DFT results

At the a mean-field microkinetic model on optB88-vdW//rev-vdW-DF2 (worse than guessing on published processes) level, thermal ALD of Ru on Ru(0001) from RuCp2, then O2 (doses: 10 Pa for 2 s then 100 Pa for 10 s, with 5 s purges) (remark: this model missed its lab check; the model has no sink for the precursor's carbon, so any that stays limits growth; self-limited growth, with solid RuO2 favoured) shows a net Ru GPC at 300 °C of 1.9 atoms/nm².